Calculations on the (100) surface of TiMoN in I-4m2 (4.2 Å film) with GGA-PBEsol yield a mean distance to the nearest neighbour of 2.025 Å, a distance between the film's outermost nuclei of 2.827 Å and a shortest distance between two atoms of 1.997 Å. With GGA-PBE, we obtain for a (100)-cut slab of CoFe intermetallic (~8 Å thick, outermost Fe replaced by Ru) a mean distance to the nearest neighbour of 2.423 Å, a height between the outermost atoms of 7.188 Å and a distance from a replaced site to the nearest atom of the rest of the film of 2.461 Å. With GGA-PBE, we obtain for the (112̄0) facet of molybdenum nitride (Mo₂N) in R3̄m (d_slab = 7.3 Å) a mean distance to the nearest neighbour of 2.055 Å, a distance between the film's outermost nuclei of 6.229 Å and a shortest distance between two atoms of 1.950 Å. Calculations on the (010) facet of MnP-type PtSi (d_slab = 3.6 Å) with DFT-LDA yield a mean distance to the nearest neighbour of 2.419 Å, a distance between the film's outermost nuclei of 2.640 Å and a shortest distance between two atoms of 2.419 Å. With PBE+D3(BJ), we obtain for an ultrathin sheet of copper aluminum sulfide (CuAl₂S₄) in R3m (1L) a mean distance to the nearest neighbour of 2.250 Å, a height between the outermost atoms of 9.129 Å and a lattice constant a of 3.537 Å. With GGA-PBE, we obtain for the (111) surface of Al3Ag in Pm-3m (18.8 Å film) a mean distance to the nearest neighbour of 2.874 Å, a distance between the film's outermost nuclei of 16.91 Å and a shortest distance between two atoms of 2.861 Å. Calculations on the (100) surface of In2AlN3 in Cmc21 (10.3 Å film) with GGA-PBE yield a mean distance to the nearest neighbour of 1.980 Å, a distance between the film's outermost nuclei of 8.344 Å and a shortest distance between two atoms of 1.890 Å. Calculations on the (112̄0) facet of mercury zinc sulfide (HgZnS₂) in P3m1 (d_slab = 8.0 Å) with GGA-PBE yield a mean distance to the nearest neighbour of 2.363 Å, a distance between the film's outermost nuclei of 6.689 Å and a shortest distance between two atoms of 2.278 Å.